r2SCAN with HSE06 band edges predicts that a B interstitial (B_i) in hafnium(IV) oxide in Pca2_1, No. 29 (remark: a lower state may be missing; the host's gap may be too narrow) has a transition level above valence band (+3/+1) of 4.08 eV, a transition level below conduction band (+3/+1) of 2.01 eV, a transition level above valence band (+1/-1) of 4.23 eV and a transition level below conduction band (+1/-1) of 1.85 eV.